According to HSE06, NiTiF6 [#148] has a computed E_g of 5.04 eV.
At the r²SCAN level, the (0 1 0) surface of BeGeSbP [#9] shows a specific surface energy of 0.84 J m-2.
According to r2SCAN+rVV10, AgCdGaTe3 [#20] has an E_f of -0.36 eV atom⁻¹.
At the r²SCAN level, ScTiSn [#129] shows a bulk modulus K of 87 GPa.
According to r²SCAN, the (02-21) surface of YIr3 [R-3m] has a specific surface energy of 2.16 J m-2.
At the phonons at Γ and the response to a field (r2SCAN+rVV10) level, Bi2TeS2 [#166] (temperature: 600, bands: hse06, carriers: electrons, doping: 19) shows a static dielectric constant ε_s (AMSET input) of 79.2 and an effective phonon energy for polar optical scattering of 23 meV.
According to r²SCAN, Ta2V2C3 [#12] has a magnetization M of 0.00 μ_B/atom.
At the a learned potential, harmonic, on a structure that the potential relaxed and DFT didn't level, Ca4MnO5 [#87] shows a lowest zone-center optical phonon frequency (MLIP, imaginary shown as negative) of 83 cm⁻¹, a highest Γ-point phonon frequency without LO-TO splitting (machine-learning potential) of 444 cm⁻¹, a lowest phonon frequency at cell-doubling wavevectors from a machine-learning potential (negative if imaginary) of 77 cm⁻¹, a MLIP minimum phonon frequency ω_min (negative if imaginary, otherwise 0) of 0 cm⁻¹, a highest phonon frequency from a machine-learned interatomic potential of 569 cm⁻¹ and a ⟨ω_ph⟩ (ML potential) of 297 cm⁻¹.
According to r2SCAN, with independent particles, Th6IrSn2 [P-62m] has an Im(ñ) of the film at 365 nm of 2.76 and an index of refraction of the film at 365 nm of 2.04.
At the HSE06 level, Ca4Ge4O11 [P1] shows a computed E_g of 3.08 eV.
At the an optimally tuned hybrid (PBE-based) level, Al2GeTe [#122] shows a tuned amount of Fock exchange in the short range of 26.7 % and a spread of the Wannier function used for tuning of 4.01 Å².
At the r2SCAN, for the best-conducting or the mean polarisation level, lutetium disilicide [#63] (remark: above a zero of ε1 at 1.81 eV that is too damped to count) shows a ħω_p of the lowest plasmon (most conductive polarisation or polarisation average) of 16.65 eV.